Simulation summary

We ran HSE06 on a Hf atom (bonded to 7 O at 2.06 to 2.25 Å; 2.7 Å from the defect's centre; 4.1 Å into the monoclinic HfO2 from the interface) at interstitial H (charge +1; 5.6 Å into the monoclinic HfO2 from the interface) in a stack of monoclinic HfO2(001) on amorphous SiO2 (remark: one small model of the interface) and found that its intrinsic-atomic-orbital (IAO) charge of Hf (ground state) is 1.58 e.
When a Hf atom (bonded to 6 O at 2.04 to 2.22 Å; 5.2 Å from the defect's centre; at the interface) at an O vacancy with added N (charge +4; spin moment 1 μB; at the interface) in a stack of amorphous HfO2 on amorphous InGa3Zn2O8 is calculated with HSE06 (remark: one small model of the interface; includes a wider rearrangement of the stack; atoms move off their sites), the intrinsic-atomic-orbital (IAO) charge of Hf (ground state) is 1.60 e.
We ran HSE06 on a Hf atom (bonded to 6 O at 2.02 to 2.31 Å; 2.2 Å from the defect's centre; 1.3 Å into the amorphous HfO2 from the SiO2/HfO2 interface nearest the channel's upper face) at an O vacancy (charge +2; 0.1 Å into the amorphous HfO2 from the SiO2/HfO2 interface nearest the channel's upper face) in a stack of HfO2/SiO2 on Si(001) (remark: one small model of the interface; includes a wider rearrangement of the stack; atoms move off their sites) and found that its intrinsic-atomic-orbital (IAO) charge of Hf (ground state) is 1.57 e.
When a Hf atom (bonded to 6 O at 2.02 to 2.46 Å; 2.1 Å from the defect's centre; 2.0 Å into the amorphous HfO2 from the interface) at an O dangling bond (backed by one Hf) (charge -1; 2.0 Å into the amorphous HfO2 from the interface) in a stack of amorphous HfO2/monolayer WS2 stack is calculated with HSE06 on HSE06+D3(BJ) geometries (remark: one small model of the interface), the intrinsic-atomic-orbital (IAO) charge of Hf (ground state) is 1.57 e.